Formula  Space group  Case  Method  Result
CuGeO3  C2/m, #12  -  r2SCAN+U+rVV10  maximum local magnetic moment 0.74 μB; net magnetization 0.00 T; energetic preference for ferromagnetism over the lowest-lying alternative ordering -12 meV per magnetic atom
ReGaSi  Fdd2, #43  -  r2SCAN meta-GGA  net magnetization 0.00 μB per atom
(203) V7FeB8 surface  Pmm2, #25  -  r2SCAN meta-GGA  specific surface energy 3.66 J/m^2
Bi3O4I  P4/mmm  Pb on Bi's site  the study of a defect (r2SCAN+rVV10, against HSE06's band edges, with one trapped carrier's self-interaction removed)  E_form (mid-gap Fermi level, growth conditions favoring the defect) 1.34 eV
Be3SeS2  Pmn2_1, #31  -  HSE06 hybrid DFT  enthalpy of formation -1.10 eV per atom
CuHgBe2GaTe5  C222_1, #20  -  r2SCAN+rVV10  cell volume per atom 26.5 Å³/atom
Mn4Pd  Immm, #71  -  r2SCAN meta-GGA  enthalpy of formation -0.21 eV per atom
La2Cm4O11  P21/c  -  r2SCAN meta-GGA  cell volume per atom 14.8 Å³/atom
stannite Cu2CdGeSe4  -  interstitial hydrogen atom  r2SCAN, against HSE06's band edges  formation energy of H_i⁺ at the VBM 1.10 eV
BeAs2O6  C2  -  r2SCAN meta-GGA  shear modulus μ 37 GPa; Young's modulus 90 GPa
Tl6Ti5Nb7O30  Cm  -  r2SCAN meta-GGA  mass density 6.04 g/cm³; E_compound − E_competing phases 14 meV per atom; atomization energy per atom 6.13 eV per atom; density of states at the Fermi level 0.13 per eV per atom
CaScNiGa3  I-4m2, #119  -  r2SCAN meta-GGA  mass density 5.03 g/cm³; E_compound − E_competing phases 109 meV per atom; atomization energy per atom 3.74 eV per atom; density of states at the Fermi level 0.54 per eV per atom
Hf2Zr5B4N4  R-3m, #166  -  DFT (PBEsol)  enthalpy of formation -1.46 eV per atom
Mg3VS4  R-3m, #166  -  r2SCAN+rVV10  maximum local magnetic moment 2.31 μB; net magnetization 0.00 T; energetic preference for ferromagnetism over the lowest-lying alternative ordering -260 meV per magnetic atom
W7Tc5Zn2Si22  Cmmm, #65  -  DFT (PBEsol)  cell volume per atom 13.2 Å³/atom
(02-21) Tc3Co surface  R-3m, #166  -  r2SCAN meta-GGA  specific surface energy 2.83 J/m^2
spinel Ge3N4  -  -  r2SCAN meta-GGA  net magnetization 0.00 μB per atom
Mn17Ge3As4  P4mm, #99  -  r2SCAN meta-GGA  mass density 6.45 g/cm³; E_compound − E_competing phases 59 meV per atom; atomization energy per atom 3.45 eV per atom; density of states at the Fermi level 0.54 per eV per atom
Sb3SeS3  P-1  -  r2SCAN+D4  shear modulus μ 9 GPa; Young's modulus 22 GPa
KSrCaNF2  P-3m1, #164  -  r2SCAN meta-GGA  calculated Eg 1.63 eV
Yb2ScTaO6  R3, #146  -  r2SCAN meta-GGA  cell volume per atom 12.5 Å³/atom
Ba2HgTeO6  C2/m  -  HSE06 hybrid DFT  calculated Eg 2.08 eV
Na2BaMg(PO4)2  P-3, #147  interstitial sodium  r2SCAN meta-GGA  Eb of one added Na atom -1.36 eV; single-Na insertion potential -1.36 V; V(host + one Na atom) − V(host) 53.2 Å³; change in total magnetization of the cell upon insertion of one Na atom 0.85 μB
Ir  Fm-3m, #225  -  r2SCAN meta-GGA  cell volume per atom 14.6 Å³/atom